Calculated properties

bare Rh(111) surface, surface Rh atom (bonded to 9 Rh, and to N and 3 Si of the adsorbate; level with the adsorbate-free surface's top heavy atom) beside reacted trisilylamine (split into H3NSi3 (on Rh) and 6 × H (on Rh)), coverage 1.01 per nm² by r2SCAN ΔSCF on r2SCAN+rVV10 geometries (remark: its lab check passed, but had no case like this; other products may be lower) → Rh 3d5/2 core-electron binding energy (CEBE) from E_F on a scale anchored to one measured line 307.38 eV, ΔE_B(Rh 3d5/2) relative to the substrate line 0.17 eV, initial-state term of ΔE_B(Rh 3d5/2) relative to the substrate line -0.04 eV, final-state contribution to the Rh 3d5/2 core-level shift relative to the substrate peak 0.21 eV